Calculated properties

r2SCAN+rVV10 gives a film of trigonal PdTe2(0001) on rhombohedral ZrCl2(0001), fit 2 a shortest nearest-neighbour distance across the interface of 3.56 Å and an interfacial dipole energy of 0.735 eV.

r2SCAN+rVV10 gives a film of tetragonal Ba2Nb5O9(001) on cubic Gd2O3(110) a shortest nearest-neighbour distance across the interface of 2.02 Å and an interfacial dipole energy of 1.12 eV.